Calculated properties

clinosafflorite (cobalt diarsenide); r²SCAN+rVV10; heat of formation: -0.31 eV atom⁻¹; vs lab value: formation enthalpy = -92.1 kJ/mol
Bi8Ge7RuTe20 (Cm, No. 8); r²SCAN+rVV10; heat of formation: -0.13 eV atom⁻¹